CsLiI2 in P4/nmm, (100) surface, 11.0 Å film / DFT-PBEsol / electron affinity 1.91 eV
MoZnInF6 in P312, (11-20) surface, 5.5 Å film / DFT-PBEsol / electron affinity 3.52 eV
ZrTi2GeO8 in Cmm2, (100) surface, 9.7 Å film / DFT-PBEsol / surface energy 0.87 J/m²
Pt₂In₃, (0001)-oriented slab, roughly 11 Å in thickness, outermost In sites occupied by Sn / DFT-PBEsol / computed band gap 0.00 eV